| Crystal | Symmetry | Case | Theory | Remark | Result |
|---|---|---|---|---|---|
| monoclinic hafnium oxide | P2_1/c | Cr(i) | DD-RSH-CAM | - | nearest-neighbour distance dNN of Cr (neighbour: O), charge +4 1.78 Å; nearest-neighbour distance dNN of Cr (neighbour: O), charge +3 1.88 Å; nearest-neighbour distance dNN of Cr (neighbour: O), charge +2 1.92 Å; nearest-neighbour distance dNN of Cr (neighbour: O), charge +1 1.97 Å; nearest-neighbour distance dNN of Cr (neighbour: O), charge 0 1.98 Å; nearest-neighbour distance dNN of Cr (neighbour: O), charge -1 1.99 Å |
| In at the Σ3 (111)[1-10] symmetric tilt grain boundary in bcc Mo | - | one solute atom per 0.69 nm² | RPBE | only its sign in r2SCAN was checked against measurements | change in Griffith work of interfacial separation per solute atom (Rice-Wang, negative if embrittling), solute kept at the site where cleavage finds it -1.19 eV |